At the ωB97M-V/SMD//B3LYP-D4 with 12 explicit outer waters level, the [Ca(C6H5O7)(H2O)5]⁻ anion in water (dodecahedral, singlet, ligand bound by 1 alcohol OH and 2 carboxyl O, protonated at coordinated alcohol O; ligand, in any protonation state: citrate) shows a summed IAO partial charge of the outer waters of -0.18 e.
At the B2GP-PLYP-D3(BJ)//ωB97X-D3(BJ) level, bond scission in a free RuH(PF3)2 molecule to form RuH(PF3) and PF3 (remark: not checked against measurements) shows a BDE(0 K) of 1.80 eV.